Computed values

ωB97M-V//ωB97X-D3(BJ) run on ligand-transfer intermediate in the gas-phase reaction SiCl4 + AlH3 → SiHCl3 + AlH2Cl, singlet, with both the old and the new bonds (remark: not checked against measurements) finished: ΔH_298 with respect to the isolated reactants = 7.4 kJ/mol
PBE0-D3(BJ)//ωB97X-D3(BJ) run on pre-reaction complex of the gas-phase reaction HF + Si(NH2)(OSiH3)3 → NH3 + SiF(OSiH3)3, singlet; second reactant: a molecular model of an amino group on oxide; surface modeled: silicon oxynitride (remark: not checked against measurements) finished: ΔH_298 with respect to the isolated reactants = -43.9 kJ/mol
PBE0-D3(BJ)//ωB97X-D3(BJ) run on an intermediate of the gas-phase ligand exchange Ir(C2H4)2Cp + AlH3 → IrH(C2H4)2 + AlH2Cp, singlet, with both the old and the new bonds (remark: not checked against measurements) finished: ΔH_298 with respect to the isolated reactants = -84.3 kJ/mol
ωB97M-V//ωB97X-D3(BJ) run on reactant complex for gas-phase abstraction from SnCl2 by atomic hydrogen to give SnCl and HCl, doublet (remark: not checked against measurements) finished: ΔH_298 with respect to the isolated reactants = -105.7 kJ/mol
PW6B95-D3(BJ)//ωB97X-D3(BJ) run on reactant adduct in the vapor-phase ligand-exchange step InCl3 + Al(C2H5)3 → In(C2H5)Cl2 + Al(C2H5)2Cl, singlet (remark: not checked against measurements) finished: ΔH_298 with respect to the isolated reactants = -59.2 kJ/mol
ωB97M-V//ωB97X-D3(BJ) run on pre-reaction complex of the gas-phase reaction Si(OCH3)3(CH2CH2CH3) + SiH(OSiH3)3 → SiH(OCH3)2(CH2CH2CH3) + Si(OCH3)(OSiH3)3, singlet; second reactant: a molecular model of a hydride; surface modeled: silica (remark: not checked against measurements) finished: ΔH_298 with respect to the isolated reactants = -36.6 kJ/mol
PBE0-D3(BJ)//ωB97X-D3(BJ) run on reactant complex (RC) of MoCl5(g) + SiH3NHSiH3(g) → Mo(N(SiH3)2)Cl4(g) + HCl(g), doublet; second reactant: a molecular model of an imide bridge; surface modeled: silicon nitride (remark: not checked against measurements) finished: ΔH_298 with respect to the isolated reactants = -64.8 kJ/mol
PBE0-D3(BJ)//ωB97X-D3(BJ) run on product complex that precedes separation into SiCl3(CH2CHCH3) and Si(OH)(OSiH3)3 in the vapor-phase SiCl3(CH2CH2CH3) + Si(O)(OSiH3)3 reaction, doublet; second reactant: a molecular model of a non-bridging oxygen, which is an Si-O radical; surface modeled: silica (remark: not checked against measurements) finished: ΔH_298 with respect to the isolated reactants = -136.8 kJ/mol